formula & space group & case & theory & remark & result \\
\hline
Al5Fe6Mn & - & (010) thin film, about 12 Å thick ({110} on the underlying cubic axes), with Mg for the outermost Al & DFT-r2SCAN & doubtful & electronic DOS in a window of about ±0.2 eV centered on the Fermi energy 0.701 states/eV per atom; electron spin polarization in an energy window around EF -5.95 %; maximum site-projected spin moment 2.570 μ_B \\
(0001) trigonal Sn6PtSr2 surface & #164 & 18.0 Å film & DFT (LDA) & doubtful: the cells may differ in a second way, such as a distortion that only some of them made, so their differences needn't come from the stated change & electronic DOS in a window of about ±0.2 eV centered on the Fermi energy 0.602 states/eV per atom \\
(10-10) hexagonal Al3ZnLa3Si2 surface & #189 & 6.2 Å film & DFT (LDA) & - & electronic DOS in a window of about ±0.2 eV centered on the Fermi energy 0.440 states/eV per atom \\
Nb2Ta8Zr & - & (001) thin film, about 7 Å thick (on the ordered crystal's own axes), with W for the outermost Ta & DFT-PBEsol & - & electronic DOS in a window of about ±0.2 eV centered on the Fermi energy 1.012 states/eV per atom \\